{"compound": "monoclinic HfO2", "space_group": "P21/c", "system": "Lu on Hf's site next to Sc on Hf's site, in its lowest form at each charge", "method": "DD-r2SCAN", "remark": "the pair may not be bound; its two charges lie on unlike sites or axes; not checked against measurements", "(0/-2) defect level above the top of the valence band [eV]": 1.29, "d(ET − EV)/dp, 0/-2 level [meV/GPa]": -1, "linear pressure coefficient of E_CBM − ε(0/-2) [meV/GPa]": 9}
{"compound": "cubic diamond (C)", "system": "Si–Mg complex (Si_{C}–Mg_{C}), in its lowest form at each charge", "method": "HSE06", "(+1/0) defect level above the top of the valence band [eV]": 0.13, "d(ET − EV)/dp, +1/0 level [meV/GPa]": -4, "linear pressure coefficient of E_CBM − ε(+1/0) [meV/GPa]": 9}
{"compound": "Al4Sb3As", "space_group": "P-43m", "system": "Co on Al's site, an ordered alloy", "method": "r2SCAN+rVV10 with HSE06 band edges", "remark": "not converged with the cell's size; spin-orbit coupling matters here, and is left out; less sure for a partly filled d or f shell; this method missed its lab check", "(0/-1) defect level above the top of the valence band [eV]": 0.34, "(0/-1) defect level below the bottom of the conduction band [eV]": 1.08}
{"compound": "diamond cubic Si", "space_group": "Fd-3m", "system": "Ga on Si's site next to interstitial Cr, in its lowest form at each charge", "method": "DD-r2SCAN", "(+1/0) defect level above the top of the valence band [eV]": 0.24, "d(ET − EV)/dp, +1/0 level [meV/GPa]": -1, "linear pressure coefficient of E_CBM − ε(+1/0) [meV/GPa]": -16}
{"compound": "w-InN", "system": "In-site Ag (Ag_{In})", "method": "r2SCAN with HSE06 band edges", "remark": "an unsure finite-size correction; less sure for a partly filled d or f shell; a charge may not be stable; this method missed its lab check", "(+2/+1) defect level above the top of the valence band [eV]": 0.11, "(+2/+1) defect level below the bottom of the conduction band [eV]": 0.57}
{"compound": "cassiterite (O2Sn)", "system": "Sn-site Cd (Cd_{Sn}), net spin 2 μB at charge 0 and 1 μB at charge -1", "method": "HSE06", "(0/-1) defect level above the top of the valence band [eV]": 0.92, "(0/-1) defect level below the bottom of the conduction band [eV]": 1.94}
{"compound": "rhombohedral LaAlO3", "space_group": "R-3c", "system": "Ni on Al's site, net spin 0 μB at charge +1 and 1 μB at charge 0", "method": "HSE06", "(+1/0) defect level above the top of the valence band [eV]": 1.24, "(+1/0) defect level below the bottom of the conduction band [eV]": 4.23}
{"compound": "ordered Hf0.5Zr0.5O2", "space_group": "P-1", "system": "Zr-site Pd (Pd_{Zr}), an ordered alloy", "method": "r2SCAN with HSE06 band edges", "remark": "less sure for a partly filled d or f shell; the host's gap may be too narrow", "(-2/-3) defect level above the top of the valence band [eV]": 4.30, "(-2/-3) defect level below the bottom of the conduction band [eV]": 1.08}
{"compound": "Al7BN8", "space_group": "Cm", "system": "B-site W (W_{B}), an ordered alloy", "method": "HSE06", "remark": "spin-orbit coupling matters here, and is left out; less sure for a partly filled d or f shell; the host's gap may be too narrow", "(0/-1) defect level above the top of the valence band [eV]": 4.09, "(0/-1) defect level below the bottom of the conduction band [eV]": 0.96}
{"compound": "α-Al2O3", "space_group": "R-3c", "system": "Si on Al's site next to Zr on Al's site, in its lowest form at each charge", "method": "HSE06", "remark": "the pair may not be bound; its two charges lie on unlike sites or axes; not checked against measurements", "(+2/0) defect level above the top of the valence band [eV]": 5.43, "d(ET − EV)/dp, +2/0 level [meV/GPa]": 26, "linear pressure coefficient of E_CBM − ε(+2/0) [meV/GPa]": 25}
{"compound": "substitutional defect (NH2)_Te in an unsupported 2H-MoTe2 monolayer", "method": "dielectric-dependent range-separated hybrid r2SCAN", "remark": "the same atoms are lower as another defect; such values missed their lab check", "(0/-1) defect level above the top of the valence band [eV]": 1.59, "(0/-1) defect level below the bottom of the conduction band [eV]": 0.31, "(0/-1) charge transition level relative to the vacuum level [eV]": -3.81}
{"compound": "cubic AsB", "system": "B-site Au (Au_{B})", "method": "r2SCAN with HSE06 band edges", "remark": "spin-orbit coupling matters here, and is left out; less sure for a partly filled d or f shell", "(+1/0) defect level above the top of the valence band [eV]": 0.48, "(+1/0) defect level below the bottom of the conduction band [eV]": 1.35, "(0/-1) defect level above the top of the valence band [eV]": 1.03, "(0/-1) defect level below the bottom of the conduction band [eV]": 0.80}
{"compound": "ordered Mg0.125Zn0.875Se", "space_group": "F-43m", "system": "Mg-site P (P_{Mg}), an ordered alloy", "method": "r2SCAN with HSE06 band edges", "remark": "the host's gap may be too narrow", "(+1/0) defect level above the top of the valence band [eV]": 1.65, "(+1/0) defect level below the bottom of the conduction band [eV]": 0.84, "(0/-1) defect level above the top of the valence band [eV]": 2.19, "(0/-1) defect level below the bottom of the conduction band [eV]": 0.30}
{"compound": "vacancy V_Mo in free-standing ML 2H-MoS2 (4% tensile biaxial strain)", "method": "rev-vdW-DF2", "remark": "its spin or shape changed in this method; such values missed their lab check", "(+1/0) defect level above the top of the valence band [eV]": -0.40, "(0/-1) defect level above the top of the valence band [eV]": 0.49, "(0/-1) defect level below the bottom of the conduction band [eV]": 0.41}
{"compound": "ordered Mg0.75Cd0.25Te", "space_group": "P-43m", "system": "Mg-site Mo (Mo_{Mg}), an ordered alloy", "method": "r2SCAN+rVV10 with HSE06 band edges", "remark": "spin-orbit coupling matters here, and is left out; less sure for a partly filled d or f shell; the host's gap may be too narrow", "(+2/+1) defect level above the top of the valence band [eV]": 0.75, "(+2/+1) defect level below the bottom of the conduction band [eV]": 2.00, "(+1/-1) defect level above the top of the valence band [eV]": 1.79, "(+1/-1) defect level below the bottom of the conduction band [eV]": 0.96}
{"compound": "stibnite Sb2S3", "space_group": "Pnma", "system": "Mg on Sb's site, on the 4c site with 6 S neighbours at a mean 2.84 Å", "method": "DD-RSH-CAM", "remark": "this method missed its lab check", "(+1/-1) defect level above the top of the valence band [eV]": 0.54, "(+1/-1) defect level below the bottom of the conduction band [eV]": 1.28}
{"compound": "4H-CSi", "system": "C–C complex (C_{Si}–C_{Si}), in its lowest form at each charge", "method": "HSE06", "remark": "the pair may not be bound; not checked against measurements", "(+1/0) defect level above the top of the valence band [eV]": 0.22, "d(ET − EV)/dp, +1/0 level [meV/GPa]": -26, "linear pressure coefficient of E_CBM − ε(+1/0) [meV/GPa]": 28}
{"compound": "ordered In0.25Al0.75As", "space_group": "P-43m", "system": "Al-site Si (Si_{Al}), an ordered alloy", "method": "HSE06", "remark": "this method missed its lab check", "(+1/-1) defect level above the top of the valence band [eV]": 2.02, "(+1/-1) defect level below the bottom of the conduction band [eV]": 0.13}
{"compound": "zinc-blende GaAs", "space_group": "F-43m", "system": "Cr on Ga's site, in its lowest form at each charge", "method": "r²SCAN", "(0/-1) defect level above the top of the valence band [eV]": 0.66, "d(ET − EV)/dp, 0/-1 level [meV/GPa]": 13, "linear pressure coefficient of E_CBM − ε(0/-1) [meV/GPa]": 97, "measured": "GaAs (F-43m): defect level above the valence band 0.81 eV (for Cr, single acceptor (0/-))"}
{"compound": "InAl7N8", "space_group": "Cm", "system": "Pd on Al's site, an ordered alloy, on the 2a site with 4 N neighbours at a mean 1.91 Å", "method": "HSE06", "remark": "less sure for a partly filled d or f shell; the host's gap may be too narrow", "(+1/0) defect level above the top of the valence band [eV]": 0.89, "(+1/0) defect level below the bottom of the conduction band [eV]": 3.65, "(0/-1) defect level above the top of the valence band [eV]": 2.12, "(0/-1) defect level below the bottom of the conduction band [eV]": 2.42, "(-1/-2) defect level above the top of the valence band [eV]": 3.14, "(-1/-2) defect level below the bottom of the conduction band [eV]": 1.40}
{"compound": "substitutional defect (CF)_S in an unsupported 2H-WS2 monolayer", "method": "HSE06", "remark": "depends on the cell's size; such values missed their lab check", "(+1/0) defect level above the top of the valence band [eV]": -0.22, "(+1/0) defect level below the bottom of the conduction band [eV]": 2.59, "(+1/0) charge transition level relative to the vacuum level [eV]": -6.34}
{"compound": "adsorbed Ni adatom on a free-standing single puckered layer of GeS", "method": "r2SCAN+rVV10", "remark": "an unsure charge correction; such values missed their lab check", "(-1/-2) defect level above the top of the valence band [eV]": 1.98, "(-1/-2) defect level below the bottom of the conduction band [eV]": 0.00, "(-1/-2) charge transition level relative to the vacuum level [eV]": -3.36}
{"compound": "cristobalite-like GeSe2", "space_group": "I-42d", "system": "Au interstitial (Au_{i})", "method": "DD-RSH-CAM", "remark": "a lower state may be missing; spin-orbit coupling matters here, and is left out; less sure for a partly filled d or f shell; this method missed its lab check", "(+1/0) defect level above the top of the valence band [eV]": 2.34, "(+1/0) defect level below the bottom of the conduction band [eV]": 0.51}
{"compound": "ordered ZnSe0.25S0.75", "space_group": "P-43m", "system": "Zn-site Sr (Sr_{Zn}), an ordered alloy", "method": "DD-RSH-CAM", "remark": "a charge may not be stable", "(+2/0) defect level above the top of the valence band [eV]": 0.17, "(+2/0) defect level below the bottom of the conduction band [eV]": 3.54}